First-principles data

free-standing (101) slab of tetragonal (P42/nmc) Hf$_{0.5}$Zr$_{0.5}$O$_{2}$ with 5 cation layers, 3 H$_{2}$O adsorbed on each side of the slab per 45 Å² cell, Hf and Zr on alternating planes, indexed to a 3.6 × 3.6 × 5.2 Å bulk cell; r²SCAN+rVV10 (remark: not checked against measurements; it may have no barrier to the lower form; sensitive to the arrangement of H; only metastable); mean cation–O bond length for 3-coordinate O on the lower-vacuum-level side: 2.12 Å; Bader charge averaged over O sites bound to 3 cations on the face of lower vacuum level: -1.31 e; mean cation–O bond length for 4-coordinate O on the lower-vacuum-level side: 2.25 Å; Bader charge averaged over O sites bound to 4 cations on the face of lower vacuum level: -1.34 e; mean bond distance of OH attached to 1 cation on the side with the lower vacuum level: 2.06 Å; average Bader charge of OH bonded to 1 cation on the surface with the lower vacuum level: -0.67 e
SiMe3(NHSiMe3) adsorbed on bare Mo(110), coverage 0.89 per nm², intact; r²SCAN+rVV10; adsorbate charge state from Bader charge analysis (net charge, electron gain negative): -0.17 e; change in work function on adsorption (ΔΦ): -1.41 eV
Nb(110) with 0.8×10¹⁴ F/cm² on its terrace, etch step *NbF4 + *F → NbF5(g) (the Nb is an adatom, and takes F from the terrace), cell area 1.23 nm²; RPBE//r²SCAN+rVV10 (remark: not checked against measurements; its electronic state is in doubt; other bonds change too); product desorption energy, starting from its lowest-energy adsorption mode found: 1.16 eV
MnCl$_{2}$(10$\bar{1}$4) facet, reaction Mn(TMEDA)* + 2 Cl* → Mn vacancy + MnCl2(TMEDA)(g) (TMEDA = tetramethylethylenediamine) at a top Mn atom (originally bonded to 5 Cl), cell area 1.58 nm²; RPBE//r²SCAN+rVV10 (remark: not checked against measurements); desorption energy (E$_{des}$) of the etch product: -0.06 eV
orthorhombic LuCoGe$_{2}$ (space group Cmcm), relaxed using the r2SCAN functional, a the shortest axis and b the longest; r²SCAN + Boltzmann transport with a constant mean free path (remark: not checked against measurements); transverse orbital magnetoresistance ratio averaged over three axes for field times mean free path of 100 T nm: 1.5 %; transverse orbital magnetoresistance ratio averaged over three axes for field times mean free path of 1000 T nm: 38 %; relative resistivity change from orbital motion in a longitudinal magnetic field, averaged over three axes at Bℓ = 100 T nm: 0.76 %; relative resistivity change from orbital motion in a longitudinal magnetic field, averaged over three axes at Bℓ = 1000 T nm: 17 %
gaseous isopropylamine (iPrNH2), N atom (bonded to 2 H and C), free molecule; RPBE ΔSCF on r²SCAN+rVV10 geometries; N 1s core-electron binding energy (CEBE) relative to vacuum after calibration to a single measured line: 404.65 eV; N 1s binding energy shift relative to N bonded to 3 H in gas-phase NH$_{3}$: -0.87 eV
aqueous reaction of NH$_{3}$ with Si(NH$_{2}$)$_{2}$F–NHSiH$_{3}$ (a molecular model of silicon nitride) to cleave the Si–N linkage, 3 additional explicit water molecules, 1 M etchant, associative mechanism; LC-ωPBE-D3(BJ)/SMD//B3LYP-D4 (remark: this method missed its lab check); ΔG for forming the fourth intermediate, an adduct, from the isolated reactants at 25 °C: 61.7 kJ/mol; relative Gibbs energy of TS5 (H transfer, 25 °C, separated reactants = 0): 62.1 kJ/mol; Gibbs free energy at 25 °C of adduct intermediate Int5 referenced to the infinitely separated reactants: 61.5 kJ/mol; free energy of the sixth transition state (Si-N bond breaking) relative to the isolated reactants at 25 °C: 73.5 kJ/mol; free energy of the product complex with respect to the isolated reactants at 25 °C: 4.9 kJ/mol
Sc(MeCp)2 adsorbed on Sc/Si-terminated ScSi(010) (axes c < a < b); r²SCAN+rVV10//rev-vdW-DF2 (remark: the same calculation in rev-vdW-DF2 missed its lab check); formation energy E$_{f}$ with respect to solid scandium and gaseous CH$_{4}$ and H$_{2}$: 9.91 eV
BrF$_{3}$ on an otherwise clean Cu(111) surface, coverage 1.14 per nm², reacted: split into Br (on Cu) and 3 × F (on Cu), 3 Br-F bonds opened; rev-vdW-DF2 (remark: the same calculation in r2SCAN+rVV10 missed its lab check); reactive adsorption energy from the gas (negative if exothermic): -7.04 eV
the gas-phase dissociative electron attachment e⁻ + MnMe(CO)4 → Mn(CO)4 + CH3⁻; ωB97M-V//ωB97X-D3(BJ) (remark: not checked against measurements; a ground state's spin is unsure); E$_{th}$ (thermochemical, 0 K): 2.29 eV
SiCl$_{3}$CH$_{3}$(ads) → SiCl$_{2}$CH$_{3}$(ads) + Cl(ads) on Si-terminated tetragonal WSi$_{2}$(112); harmonic transition-state theory on optB88-vdW//rev-vdW-DF2 (remark: the same calculation in rev-vdW-DF2 missed its lab check on barriers); lg(k$_{fwd}$/s⁻¹) at 200 °C: 5.6; lg(k$_{fwd}$/s⁻¹) at 300 °C: 6.8; lg(k$_{fwd}$/s⁻¹) at 400 °C: 7.6; log10 of the reverse rate coefficient in s⁻¹ per surface site at 300 °C, for unit coverages of the reacting species: -4.9; log10 of the reactive sticking probability at 300 °C: -4.9
the reaction CH3CHCH* → CH3CCH* + H* on Rh(211); rev-vdW-DF2 (remark: not checked against measurements); reaction energy at infinite separation of the adsorbed species: -0.52 eV
clean (0001) facet of Ru, HfI4 adsorbed on a full inhibitor layer of trimethoxy(propyl)silane (bound by Si(nPr)(OMe)3 → SiC6H15O3* + ½ H2; 1.9 per nm²), supercell area of 1.57 nm²; transition-state theory on rev-vdW-DF2//r²SCAN+rVV10 (remark: not checked against measurements; with estimated vibrations); Arrhenius activation energy of molecular desorption at 250 °C: 0.50 eV; log10 k$_{des}$ (k$_{des}$ in s⁻¹) for desorption of the intact molecule at 150 °C: 11.8; log10 k$_{des}$ (k$_{des}$ in s⁻¹) for desorption of the intact molecule at 250 °C: 13.0
monoclinic ZrO$_{2}$ (space group P2$_{1}$/c), Te incorporated on the O sublattice, lowest-energy configuration for each charge state; r2SCAN meta-GGA (remark: not checked against measurements); (2+/0) CTL above the VBM: 2.19 eV; pressure coefficient of the (+2/0) charge transition level with respect to the valence band edge: -27 meV/GPa; ∂(E$_{CBM}$ − ε(+2/0))/∂P: 28 meV/GPa
rutile cell of 8 TiO$_{2}$ formula units with 1 Ti replaced with Al and 1 H inserted interstitially, most stable arrangement found, (001)-oriented film, -2% in-plane biaxial strain, P1 symmetry, axes of the ideal rutile cell, a ≤ b; GGA-PBEsol (remark: the same calculation in r2SCAN+rVV10 missed its lab check; r2SCAN+rVV10 missed a lab check of how strain shifts anatase's soft mode; undoped rutile TiO2 comes out much too soft); a-axis soft-mode frequency: 37 1/cm; soft phonon frequency for polarization along b: 37 1/cm; frequency of the c-polarised soft phonon: 98 1/cm; relative weight of the soft mode in the phonon part of the permittivity (E ∥ a): 0.42; fraction of the b-axis ionic permittivity due to the soft mode: 0.45; relative weight of the soft mode in the phonon part of the permittivity (E ∥ c): 0.26
isolated neutral O–Sr atom pair, lowest electronic state found, unrestricted calculation; scalar-relativistic r²SCAN; net number of unpaired spins at a separation of 0.45 Å: 0.00; net number of unpaired spins at a separation of 0.5 Å: 2; net number of unpaired spins at a separation of 0.6 Å: 0.00; net number of unpaired spins at a separation of 0.7 Å: 0.00; net number of unpaired spins at a separation of 0.8 Å: 0.00; net number of unpaired spins at a separation of 0.9 Å: 0.00